Simulation summary

compound	space group	system	theory	result
Si₅Ge₆C	P3m1, trigonal	+1.5% [0001] uniaxial strain, lateral dimensions fixed	r2SCAN meta-GGA	mean nearest-neighbour distance 2.307 Å; min. C–1NN distance 2.018 Å; longest C bond length in the first coordination shell 2.018 Å
Y₄SeS₄	C2/m, monoclinic	constrained to the Sc₄SeS₄ lattice	r2SCAN meta-GGA	mean nearest-neighbour distance 2.596 Å; mean Y-site bond distance (CN = 6) 2.660 Å